Calculated properties

1. Co1 Si1 (P2_13, cubic), bound C–vacancy pair, with the vacancy on the Co site,, 2 Co and 4 Si around the carbon atom: r²SCAN minimum C-Co distance 1.89 angstrom, minimum C-Si distance 1.92 angstrom, distance from C to the nearest ideal Co lattice site (vacant) 1.08 angstrom